Calculated properties

formula, symmetry, functional, remark, result
Ba4Pb2Zn4B14O31, P1, DFT-r2SCAN, -, elastic constant (C44) 16.4 GPa; elastic constant (C55) 16.9 GPa; elastic constant (C66) 42.0 GPa; elastic constant (C14) -0.6 GPa; elastic constant (C15) 16.1 GPa; elastic constant (C16) -5.0 GPa
(C10H6)(C8H4N2), "P-1, #2", r²SCAN+rVV10, -, elastic constant (C45) -11.1 GPa; elastic constant (C46) 9.7 GPa; elastic constant (C56) -7.1 GPa
calcium bismuth sulfide (CaBi2S4), "Pnma, #62", r²SCAN+rVV10, -, elastic constant (C11) 68.5 GPa; elastic constant (C12) 31.8 GPa; elastic constant (C13) 52.0 GPa; elastic constant (C22) 109 GPa; elastic constant (C23) 31.4 GPa; elastic constant (C33) 76.6 GPa
Y4Se7S, "P1, #1", DFT-r2SCAN, -, elastic constant (C44) 32.1 GPa; elastic constant (C55) 36.1 GPa; elastic constant (C66) 65.2 GPa; elastic constant (C14) 2.1 GPa; elastic constant (C15) 0.6 GPa; elastic constant (C16) -1.1 GPa
h-Fe7C3, -, DFT-r2SCAN, -, elastic constant (C11) 400 GPa; elastic constant (C12) 194 GPa; elastic constant (C13) 165 GPa; elastic constant (C33) 364 GPa; elastic constant (C44) 87.3 GPa
Y2RuIr3P4, P-4m2, DFT-r2SCAN, -, elastic constant (C11) 286 GPa; elastic constant (C12) 168 GPa; elastic constant (C13) 137 GPa; elastic constant (C33) 333 GPa; elastic constant (C44) 76.7 GPa; elastic constant (C66) 98.4 GPa
zirconium tantalum carbide (Zr2Ta2C3), "C2/m, #12", DFT-r2SCAN, -, elastic constant (C46) -10.6 GPa
K2InP2S7, "C2/m, #12", r²SCAN+rVV10, elastically unstable, elastic constant (C11) 25.2 GPa; elastic constant (C12) 12.4 GPa; elastic constant (C13) 11.5 GPa; elastic constant (C22) 61.7 GPa; elastic constant (C23) 14.7 GPa; elastic constant (C33) 35.8 GPa
intermetallic CaLa9Sn2, "P4/mmm, #123", DFT-r2SCAN, -, elastic constant (C11) 47.3 GPa; elastic constant (C12) 24.9 GPa; elastic constant (C13) 22.1 GPa; elastic constant (C33) 49.6 GPa; elastic constant (C44) 20.4 GPa; elastic constant (C66) 27.5 GPa
FePt3, P63/mmc, DFT-r2SCAN, -, elastic constant (C11) 355 GPa; elastic constant (C12) 180 GPa; elastic constant (C13) 185 GPa; elastic constant (C33) 387 GPa; elastic constant (C44) 53.8 GPa
calcium yttrium scandium selenide (CaY2ScSe4), "P2/m, #10", DFT-r2SCAN, -, elastic constant (C44) 61.6 GPa; elastic constant (C55) 61.9 GPa; elastic constant (C66) 45.1 GPa; elastic constant (C15) -24.3 GPa; elastic constant (C25) 25.6 GPa; elastic constant (C35) -1.0 GPa
Cr3GeC2, P63/mmc, DFT-r2SCAN, -, elastic constant (C11) 279 GPa; elastic constant (C12) 91.3 GPa; elastic constant (C13) 88.1 GPa; elastic constant (C33) 268 GPa; elastic constant (C44) 86.2 GPa
yttrium platinum germanide (YPtGe2), "Cmcm, #63", DFT-r2SCAN, -, elastic constant (C44) 34.4 GPa; elastic constant (C55) 40.8 GPa; elastic constant (C66) 46.7 GPa
C5H6S4, C2/c, r²SCAN+rVV10, -, elastic constant (C46) -0.9 GPa
intermetallic FePd8Au2, "C2/m, #12", DFT-r2SCAN, -, elastic constant (C11) 260 GPa; elastic constant (C12) 160 GPa; elastic constant (C13) 116 GPa; elastic constant (C22) 213 GPa; elastic constant (C23) 161 GPa; elastic constant (C33) 258 GPa
intermetallic Mg3Pd2Ga4, "C2/m, #12", DFT-r2SCAN, -, elastic constant (C46) 17.5 GPa